Within rev-vdW-DF2//r2SCAN+rVV10, the reaction O-H* + O-Ta(NMe2)4* → (O)2Ta(NMe2)3* + HNMe2 (later ligand exchange; following O-H* + Ta(NMe2)5 → O-Ta(NMe2)4* + HNMe2; the grafted Ta is bonded to one O of the surface) on α-cristobalite SiO2(101) with 4.9 single silanols per nm² (1.63 nm² cell) (remark: r2SCAN+rVV10 missed its lab check on barriers) is found to have an activation barrier (from an intermediate) of 0.31 eV, a reverse barrier (from the adsorbed products) of 0.99 eV and an overall barrier (largest rise from any state to a later one, desorption included) of 0.49 eV.